Simulation summary

* amorphous Si3N4 with 4.3 NH2 and 4.3 NH per nm², reaction N-H* + RuCp2 → N-Ru(C5H5)* + CpH (RuCp2 = bis(cyclopentadienyl)ruthenium), 1.16 nm² cell: r2SCAN+rVV10 (remark: not checked against measurements; its edge-sharing tetrahedra may be unusually reactive; one patch of a glass that a learned potential made; the slab has a lower form) reaction energy (from the separated reactants to the adsorbed products) 0.98 eV, reaction energy (from the separated reactants to the separated products) 1.96 eV, desorption energy of the gaseous product 0.98 eV
* the reaction Ti(N(CH3)2)2Cl2* + Al(N(CH3)2)2* → Al(N(CH3)2)2Cl* + Ti(N(CH3)2)2Cl* on Al-terminated Al3Ti(110): r2SCAN+rVV10//rev-vdW-DF2 (remark: this method puts whole depositions too far uphill) reaction energy (each species adsorbed separately) -0.22 eV
* reaction Si2H6* → SiH3SiH2* + H* on Si-terminated ZrSi2(021) (axes c < a < b): r2SCAN+rVV10//rev-vdW-DF2 (remark: not checked against measurements; a pose with a barely broken bond is lower) reaction energy (each species adsorbed separately) -1.55 eV
* decomposition of surface-bound PH2 to surface-bound PH and hydrogen adatom on Rh(111): rev-vdW-DF2 (remark: not checked against measurements) reaction energy (each species adsorbed separately) -0.70 eV
* amorphous MoO3 with 4.1 OH per nm² (a model of molybdenum's native oxide), reaction O-H* + Hf(MeCp)2Me(OMe) → O-Hf(MeCp)2(OMe)* + CH4 (Hf(MeCp)2Me(OMe) = methoxo(methyl)bis(methylcyclopentadienyl)hafnium), 1.46 nm² cell: HSE06-D3(BJ)//r2SCAN+rVV10 (remark: not checked against measurements; one patch of a glass that a learned potential made) reaction energy (from the separated reactants to the separated products) -2.60 eV, reaction energy (from the separated reactants to the separated products, with the surface annealed) -2.82 eV
* Al(CH3)Cl* → Al(CH3)* + Cl* on Al/Rh-terminated RhAl(110): r2SCAN+rVV10//rev-vdW-DF2 (remark: this method puts whole depositions too far uphill) reaction energy (each species adsorbed separately) -0.17 eV
* decomposition of surface-bound IrO(CH2CHCH2) to surface-bound Ir(CH2CHCH2) and oxygen adatom on Ir(111): r2SCAN+rVV10//rev-vdW-DF2 (remark: this method puts whole depositions too far uphill) reaction energy (each species adsorbed separately) -0.25 eV
* AlN(0001) with every outermost Al atom capped, 75% by NH2 and 25% by NH3, reaction N-H* + RuO4 → N-RuO3(OH)*, supercell area of 1.00 nm²: rev-vdW-DF2//r2SCAN+rVV10 (remark: not checked against measurements; the polar slab has an unscreened field) reaction energy (from the separated reactants to the adsorbed products) 1.04 eV
* MoO2Br2(ads) → MoO2Br(ads) + Br(ads) on Si-terminated tetragonal MoSi2(112): rev-vdW-DF2 (remark: this method puts whole depositions too far uphill; the surface itself rearranges) reaction energy (each species adsorbed separately) -1.07 eV
* silicon-rich hydrogenated amorphous silicon nitride (SiN:H) with 13% H (modelled as Si52N56H16), reaction Si-Si + H2O → Si-OH + H-Si of one molecule with one Si-Si bond, at one 2.37 Å bond picked for a low product, with the attacked Si bonded to 3 N and 1 Si, and the leaving Si to 3 N and 1 Si at angles of 98°, 98° and 117° to the bond: rev-vdW-DF2 on r2SCAN+rVV10 geometries (remark: the same calculation in r2SCAN+rVV10 missed its lab check on reaction energies; the glass is a bond-switching model) reaction energy (from the free gas and the empty glass, negative if favourable) -2.77 eV
* otherwise H-terminated Si(111), reaction Cl* + H* → HCl(g) (recombinative desorption) at two neighbouring top atoms (Si-Cl and Ge-H), surface supercell of 1.15 nm²: r2SCAN+rVV10 (remark: not checked against measurements; a state with two lone dangling bonds may have a lower, spin-polarized form) reaction energy (to the separated products) 2.93 eV, reaction energy (to the adsorbed products, before desorption) 2.67 eV, desorption energy of the gaseous product 0.26 eV
* NH3* + O* → NH2* + OH* step on the (10-11) surface of Ru: optB88-vdW//rev-vdW-DF2 (remark: not checked against measurements) reaction energy (each species adsorbed separately) 0.14 eV
* a-Si2N2O with NH2, OH and NH surface densities of 1.7, 3.4 and 3.4 nm⁻², reaction N-H* + GeH4 → N-GeH3* + H2, supercell area of 1.18 nm²: optB88-vdW//r2SCAN+rVV10 (remark: not checked against measurements; its edge-sharing tetrahedra may be unusually reactive; one patch of a glass that a learned potential made; the slab has a lower form) reaction energy (from the separated reactants to the adsorbed products) -0.09 eV, reaction energy (from the separated reactants to the separated products) -0.02 eV, desorption energy of the gaseous product 0.07 eV
* step SiH4* + Cl* → SiH3* + HCl* on NbSi2(10-12) with Si termination: RPBE//rev-vdW-DF2 (remark: not checked against measurements) reaction energy (each species adsorbed separately) 0.85 eV
* reaction cyclo[CH2CH2CHCHCH]* → CpH* + H* on Sc/Si-terminated ScSi(010) (axes c < a < b): RPBE//rev-vdW-DF2 (remark: not checked against measurements) reaction energy (each species adsorbed separately) 0.34 eV
* bare TiSi2 (C54) (001), reaction C4H7O* → C3H7* + CO* at a full inhibitor layer of butanal (bound by butanal → C4H7O* + H*; 3.8 per nm²), supercell area of 1.57 nm²: RPBE//r2SCAN+rVV10 (remark: r2SCAN+rVV10 missed its lab check on layers' densities and losses; the products may lie far above their lowest places; the slab has a lower form) reaction energy (to the adsorbed products) 1.28 eV
* reaction dmap* + H2O* → Hdmap* + OH* on Ni(111), Hdmap: 1-dimethylamino-2-propanol, dmap: 1-dimethylamino-2-propoxide: RPBE//rev-vdW-DF2 (remark: not checked against measurements) reaction energy (each species adsorbed separately) 0.26 eV
* Si(111) with one H bonded to every outermost Si atom, etch step (*Si)3SiH + H2O2(g) → (*Si)3Si(OH) + H2O(g) (H2O2 replacing H), cell area 1.15 nm²: RPBE//r2SCAN+rVV10 (remark: not checked against measurements) reaction energy (from the separated reactants to the separated products) -3.87 eV
* amorphous WO3 with 4.1 OH/nm² (model of the native oxide on W), reaction O-H* + Ru(EtCp)2 → O-Ru(EtCp)* + EtCpH (Ru(EtCp)2 = bis(ethylcyclopentadienyl)ruthenium) at a full inhibitor layer of butylphosphonic acid (bound by BuPO3H2 + OH* → PC4H10O3* + H2O; 1.4 per nm²), less one molecule per cell,, supercell area of 1.46 nm²: HSE06-D3(BJ)//r2SCAN+rVV10 (remark: not checked against measurements; one patch of a glass that a learned potential made; the separated products may be too high) reaction energy (from the separated reactants to the separated products) 0.80 eV
* Si36N22C28H54 model of a-SiCN:H at 39 at% H, reaction Si-H + H2O → Si-OH + H2 of one molecule with one Si-H bond, at a representative 1.49 Å Si–H bond, with the attacked Si coordinated by 1 H, 1 N and 2 C, and the leaving H by 1 Si: r2SCAN+rVV10 (remark: this method missed its lab check on reaction energies; the glass is a bond-switching model) reaction energy (from the free gas and the empty glass, with the by-product removed to the gas, negative if favourable) -1.01 eV
* SiCl2CH3* dissociation to CH3* + SiCl2* on NiSi2(111)-Si: optB88-vdW//rev-vdW-DF2 (remark: not checked against measurements) reaction energy (each species adsorbed separately) 0.22 eV
* pristine Mo(110), reaction [C4H9S]* + AlEt3 → Et* + [C4H9S]AlEt2 (AlEt3 = triethylaluminium) at a full inhibitor layer of butanethiol (bound by BuSH → C4H9S* + ½ H2; 5.9 per nm²), less one molecule per cell,, supercell area of 1.54 nm²: rev-vdW-DF2//r2SCAN+rVV10 (remark: not checked against measurements) reaction energy (from the separated reactants to the adsorbed products) 0.87 eV
* NH2* → NH* + H* on Al/Co-terminated CoAl(110): RPBE//rev-vdW-DF2 (remark: not checked against measurements) reaction energy (each species adsorbed separately) -0.46 eV
* methyl-terminated amorphous SiO2 with residual OH (2.8 Si-CH3 and 1.4 OH per nm²), a model of SiOCH, reaction O-H* + Ru(tmm)(CO)3 → O-Ru(CO)3(tmm·H)* (Ru(tmm)(CO)3 = tricarbonyl(trimethylenemethane)ruthenium) at a full inhibitor layer of butyltrihydroxysilane (bound by Si(nBu)(OH)3 → SiC4H11O3* + H*; 2.8 per nm²), supercell area of 1.45 nm²: ωB97M-V//r2SCAN+rVV10 (remark: not checked against measurements; one patch of a glass that a learned potential made; the slab may have a lower form) reaction energy (from the separated reactants to the adsorbed products) 0.45 eV
* H-covered diamond(111), reaction H* + H* → H2(g) (recombinative desorption) at two neighbouring top atoms (C-H and C-H), simulation cell of area 0.88 nm²: rev-vdW-DF2//r2SCAN+rVV10 (remark: not checked against measurements; a structure isn't fully relaxed) reaction energy (to the adsorbed products, before desorption) 4.18 eV, desorption energy of the gaseous product 0.06 eV
* the reaction MoCl4* + SiI3* → MoCl3* + SiClI3* on Si-terminated Mo3Si(110): r2SCAN+rVV10//rev-vdW-DF2 (remark: this method puts whole depositions too far uphill) reaction energy (each species adsorbed separately) -0.26 eV
* decomposition of surface-bound OC(O)CC(O)CF2O to surface-bound OC(O)CC(O)CFO and fluorine adatom on Cu(111): RPBE//rev-vdW-DF2 (remark: not checked against measurements) reaction energy (each species adsorbed separately) -1.02 eV
* Al(C2H5)3 + ScBr3 → Al(C2H5)3Br + ScBr2 reaction with all species adsorbed on Al/Sc-terminated Al3Sc(111): r2SCAN+rVV10//rev-vdW-DF2 (remark: this method puts whole depositions too far uphill) reaction energy (each species adsorbed separately) 1.17 eV
* clean silicon (001) 2×1 surface under an equibiaxial in-plane strain of −3.0%, reaction Sn (second layer) + Si (top layer) → Sn (top layer) + Si (second layer) (direct exchange between the top two layers; the two bonded atoms swap places directly, with no adatom or vacancy to help), surface supercell of 2.22 nm²: r2SCAN+rVV10 (remark: not checked against measurements) reaction energy -0.83 eV
* B–O bond scission of BO* to B* + O* over the Al termination of RuAl(100): rev-vdW-DF2 (remark: not checked against measurements) reaction energy (each species adsorbed separately) 1.46 eV
* SiH4(ads) → SiH3(ads) + H(ads) on Si-terminated tetragonal WSi2(112): r2SCAN+rVV10//rev-vdW-DF2 (remark: not checked against measurements) reaction energy (each species adsorbed separately) -1.36 eV
* MoO2(NH)Cl* → MoO2Cl* + NH* on the Mo/N-terminated β-Mo2N(001) surface: RPBE//rev-vdW-DF2 (remark: this method puts whole depositions too far uphill; the program warned about an electronic state) reaction energy (each species adsorbed separately) 0.09 eV